## CaCo2B2N in I4/mmm, tetragonal
DFT-PBEsol results
polycrystalline transverse sound velocity: 4.072 km/s
elastic-constant Debye temperature T_D: 626.4 K

## ordered Zr1.25Ti0.75O in Cm, monoclinic
SevenNet-l3i5 (machine-learned potential) results
polycrystalline transverse sound velocity: 3.113 km/s
elastic-constant Debye temperature T_D: 428.6 K

## Ru7Co in P-6m2, hexagonal
DFT-r2SCAN results
polycrystalline transverse sound velocity: 3.896 km/s
elastic-constant Debye temperature T_D: 545.0 K

## Cs2AgCoI4Cl2 in C2/m, monoclinic
SevenNet-l3i5+D3(BJ) (machine-learned potential) results
polycrystalline transverse sound velocity: 1.113 km/s
elastic-constant Debye temperature T_D: 114.0 K

## Mg2TeS in Cmmm
DFT-PBEsol results
remark: doubtful: two programs disagree under PBEsol
polycrystalline transverse sound velocity: 1.727 km/s
elastic-constant Debye temperature T_D: 190.1 K

## In4Ga4SeSTe6 in Pm, monoclinic
PET-MAD-S 1.6 (machine-learned potential) results
polycrystalline transverse sound velocity: 1.673 km/s
elastic-constant Debye temperature T_D: 187.0 K

## Ru4Pd4Sb3As in P-43m, cubic
DFT-r2SCAN results
polycrystalline transverse sound velocity: 2.292 km/s
elastic-constant Debye temperature T_D: 294.0 K

## ScInZnSe3 in Cmcm, orthorhombic
DFT-PBEsol results
polycrystalline transverse sound velocity: 1.674 km/s
elastic-constant Debye temperature T_D: 194.7 K

## Mg6Te5Se in C2/m, monoclinic
HSE12 results
polycrystalline transverse sound velocity: 2.719 km/s
elastic-constant Debye temperature T_D: 306.3 K

## chalcopyrite LGSe
DFT-PBEsol results
polycrystalline transverse sound velocity: 1.983 km/s
elastic-constant Debye temperature T_D: 231.3 K

## SrCuInSeS2 in Cmc21
PET-OMat-S (machine-learned potential) results
polycrystalline transverse sound velocity: 1.805 km/s
elastic-constant Debye temperature T_D: 214.6 K

## MnFeHfSi2 in I-4m2, tetragonal
DFT-PBEsol results
polycrystalline transverse sound velocity: 3.182 km/s
elastic-constant Debye temperature T_D: 443.9 K

## MnCoPtNi6 in Cm, monoclinic
PET-OMat-S (machine-learned potential) results
polycrystalline transverse sound velocity: 2.845 km/s
elastic-constant Debye temperature T_D: 415.8 K

## Au12ZnCu3 in Im-3m, cubic
PET-OMat-S (machine-learned potential) results
polycrystalline transverse sound velocity: 1.172 km/s
elastic-constant Debye temperature T_D: 155.2 K

## SrCaSe2S2 in Pnc2, orthorhombic
DFT-r2SCAN results
polycrystalline transverse sound velocity: 2.804 km/s
elastic-constant Debye temperature T_D: 319.6 K

## ZnIn2Se2S2 in Cmm2
vdW-DF results
polycrystalline transverse sound velocity: 2.110 km/s
elastic-constant Debye temperature T_D: 229.7 K

## Mg2Cd2HgSeTe4 in C2, monoclinic
DFT-r2SCAN results
polycrystalline transverse sound velocity: 1.638 km/s
elastic-constant Debye temperature T_D: 170.6 K

## Sc8CoAu5Cu2 in I4/mmm, tetragonal
PET-OMat-S (machine-learned potential) results
polycrystalline transverse sound velocity: 1.903 km/s
elastic-constant Debye temperature T_D: 240.6 K

## W3Ta2MoAl2 in Pm, monoclinic
EAM (force field) results
polycrystalline transverse sound velocity: 2.692 km/s
elastic-constant Debye temperature T_D: 347.9 K

## AgGa2AsSeS in C2221
DFT-PBEsol results
polycrystalline transverse sound velocity: 2.174 km/s
elastic-constant Debye temperature T_D: 256.4 K

## Y6AsBi3Sb2 in C2, monoclinic
SevenNet-l3i5 (machine-learned potential) results
polycrystalline transverse sound velocity: 1.940 km/s
elastic-constant Debye temperature T_D: 207.6 K

## Ba4Zn2BiSb3 in Cm, monoclinic
PET-OMat-S (machine-learned potential) results
polycrystalline transverse sound velocity: 1.615 km/s
elastic-constant Debye temperature T_D: 159.5 K

## Ba4Li3AgCu4As8 in I-42m, tetragonal
DFT-PBEsol results
polycrystalline transverse sound velocity: 2.400 km/s
elastic-constant Debye temperature T_D: 291.2 K

## TiAlPt10P2 in I4/mmm, tetragonal
MACE-MPA-0 (machine-learned potential) results
polycrystalline transverse sound velocity: 2.007 km/s
elastic-constant Debye temperature T_D: 271.3 K